Calculated properties

perovskite-phase SrTiO₃ with Nb occupying 1 of the Ti sites and N occupying 1 of the O sites in 8 formula units, lowest-energy config. found, stress = 0, SG P1, pseudocubic a ≤ b ≤ c, single domain, 0 K, const. strain / r2SCAN+rVV10 with PBEsol's Born charges and ε∞ (remark: this method missed its lab check; a very soft mode makes the permittivity uncertain along one axis; the cell is polar, so this may be a frozen ferroelectric's response; omits the quantum motion that keeps real SrTiO3 non-polar) / average static dielectric constant: 232 / static dielectric tensor component ε_aa: 235 / static ε_r along b: 390 / static k value in the c direction: 70.3
InGaZnO4 (R3m) with F on 6.25% of the O sites (3.1×10²¹ cm⁻³), crystal with Ga and Zn in separate layers, periodic array of neutral dopants, site beside 1 Ga and 3 Zn, at the undoped r2SCAN lattice, site symmetry 3m, no spin-orbit coupling / r²SCAN (remark: not checked against measurements) / calculated band gap of the pristine host: 1.748 eV
methylated a-SiO₂ representing SiOCH, with surface densities of 2.8 nm⁻² for Si-CH₃ and 1.4 nm⁻² for OH, reaction O-H* + MoCl5 → O-MoCl4* + HCl at a full inhibitor layer of bis(dimethylamino)dimethylsilane (bound by SiMe2(NMe2)2 + H* → SiC4H12N* + C2H7N; 0.7 per nm²), 1.45 nm² surface unit cell, gas-phase pressure of 10 Pa / transition-state theory on rev-vdW-DF2//r2SCAN+rVV10 (remark: not checked against measurements; its electronic state is in doubt; one patch of a glass that a learned potential made; the slab may have a lower form; with estimated vibrations) / log10 k_r (reverse reaction, k_r in s⁻¹) at 400 °C: 4.9 / log10 of the fraction of impinging molecules that react at 400 °C: -16.3
Zn on Sn's site in free-standing monolayer SnSe (puckered) / r2SCAN+rVV10 with spin–orbit coupling (remark: one charge is never the lowest in HSE06 (negative U); such values missed their lab check) / acceptor ionization energy (0/-): 1.42 eV / E_CBM - E(0/-): -0.12 eV / (0/-1) transition level referenced to vacuum: -3.22 eV / E(-/2-) - E_VBM: 1.46 eV / E_CBM - E(-/2-): -0.16 eV / (-1/-2) transition level referenced to vacuum: -3.19 eV
amorphous InGaZnO4, Zn atom (bonded to 4 O at 1.93 to 2.03 Å) (the lower in coupling of 2 such), defect-free, quenched sample 8 / LAK on r2SCAN geometries (remark: such values missed their lab check; a learned potential made the glass) / ⁶⁷Zn C_Q: -14.4 MHz
silicon–carbon bond rupture by F⁻ together with NH₄⁺ in water for the SiF₃–CH₃ cluster representing a low-k organosilicate, 3 additional explicit water molecules, 1 M preassociated etchant, associative pathway / PBE0-D3(BJ)/SMD//B3LYP-D4 (remark: this method missed its lab check; the change with temperature is unreliable) / common logarithm of the transition-state theory (TST) rate per bond per second with 1 molar pre-associated etchant at 80 °C: -7.3
amorphous In-Ga-Zn-O (In:Ga:Zn = 2:1:1), O atom (bonded to 2 In and 1 Zn; 3.81 Å from the defect) at an O vacancy holding two H (charge +2; as one H on metal and a hydroxyl; the missing O was bonded to 3 In and 1 Zn; nearest metals Zn at 1.8 Å, In at 2.1 Å, In at 2.4 Å, In at 2.4 Å and Ga at 3.8 Å) / HSE06 on r2SCAN geometries (remark: such values missed their lab check; a learned potential made the glass) / ¹⁷O C_Q: 4.60 MHz
Ru(0001) (clean surface), reaction Hf(OtBu)4 → Hf(OtBu)3* + OtBu* (Hf(OtBu)4 = tetrakis(tert-butoxo)hafnium) at a full inhibitor layer of 3-hexyne (bound by hexyne → C6H9* + ½ H2; 3.2 per nm²), less one molecule per cell,, 1.57 nm² surface unit cell, gas-phase pressure of 10 Pa / transition-state theory on r2SCAN+rVV10 (remark: not checked against measurements; from a constrained structure, not a true saddle; the final products' energy is unknown; the inhibitors move aside, over an unknown barrier; with estimated vibrations) / log₁₀ of the net reaction rate per surface site (s⁻¹) at 150 °C, side reactions ignored: -31.6 / log₁₀ of the net reaction rate per surface site (s⁻¹) at 250 °C, side reactions ignored: -26.6 / log₁₀ of the net reaction rate per surface site (s⁻¹) at 350 °C, side reactions ignored: -23.1
RuHfSi (#189), r2SCAN lattice parameters and atomic positions / PBEsol + Boltzmann transport with a constant mean free path (remark: the same calculation in r2SCAN missed its lab check; so anisotropic that a polycrystal's value can lie far from the mean) / normal Hall coefficient at 295 K (low field along a, negative for n-type conduction): -3.41 ×10⁻¹⁰ m³/C / low-field ordinary R_H (295 K, H ∥ c): -4.46 ×10⁻¹⁰ m³/C / directional mean of the ordinary Hall coefficient for ω_cτ ≪ 1 at 295 K (R_H < 0 for electrons): -3.76 ×10⁻¹⁰ m³/C
the gas-phase reaction Hf(NEt2)(OMe)3 → Hf(NHEt)(OMe)3 + C2H4 / transition-state theory on ωB97M-V//PBE0-D3(BJ) (remark: not checked against measurements) / log10 of the first-order rate coefficient at the high-pressure limit, in s⁻¹, at 200 °C: -17.5 / log10 of the first-order rate coefficient at the high-pressure limit, in s⁻¹, at 300 °C: -12.1 / log10 of the first-order rate coefficient at the high-pressure limit, in s⁻¹, at 400 °C: -8.3
amorphous In-Ga-Zn oxide (In:Ga:Zn = 1:1:4), O atom (bonded to 1 Ga and 3 Zn at 1.86 to 2.10 Å), defect-free, quenched sample 2 / HSE06 on r2SCAN geometries (remark: such values missed their lab check; a learned potential made the glass; the sign means little, as η is near 1) / ¹⁷O C_Q: -2.82 MHz
Al₃Pt₂ (#164), V_Pt–V_Al complex / r²SCAN (remark: not checked against measurements; a lower path may exist; an unusually large prefactor, for which the harmonic approximation is untested) / effective attempt frequency from the Vineyard formula, c direction: 1800 THz
Si₂N₂O (#36), C_N–Vac_O complex, charge +1, atom: C with 3 Si at 1.67 to 1.77 Å, part of the defect / PBEsol ΔSCF on r2SCAN geometries (remark: such values missed their lab check) / C 1s core-level binding energy shift relative to substitutional C on the N site in charge state -1: 2.01 eV
gaseous RuH2(PF3)3⁺, doublet, rearranged, cation of: dihydridotris(trifluorophosphine)ruthenium / ωB97X-D3(BJ) / Hirshfeld atomic charge of Ru: 0.18 e / Hirshfeld charge on each H atom: 0.06 e / Hirshfeld N_α − N_β for the Ru atom: 0.96 / Hirshfeld spin population ρ_spin of each H: 0.00
Nb₃Bi₂S₆ (#193), r2SCAN lattice parameters and atomic positions / HSE06 + Boltzmann transport with a constant mean free path (remark: the same calculation in r2SCAN missed its lab check) / normal Hall coefficient at 295 K (low field along a, negative for n-type conduction): 9.03 ×10⁻¹⁰ m³/C / low-field ordinary R_H (295 K, H ∥ c): 23.3 ×10⁻¹⁰ m³/C / directional mean of the ordinary Hall coefficient for ω_cτ ≪ 1 at 295 K (R_H < 0 for electrons): 13.8 ×10⁻¹⁰ m³/C
the gas-phase ion-pair formation e⁻ + ZrCl4(C2H4) → ZrCl4⁻ + C2H4⁺ + e⁻ / PBE0-D3(BJ)//ωB97X-D3(BJ) (remark: not checked against measurements) / E_th (thermochemical, 0 K): 8.85 eV